Calculations on L12 Ag₃In (111) (9.8 Å thick layer) with PW91 (remark: doubtful: it includes the strain energy of another functional's geometry) yield a surface energy of 0.57 J/m². Calculations on the (110) facet of gallium niobate (GaNbO₄) (C2/m) (3.6 Å thick layer) with DFT-r2SCAN (remark: doubtful: it includes the strain energy of another functional's geometry) yield a surface energy of 0.78 J/m².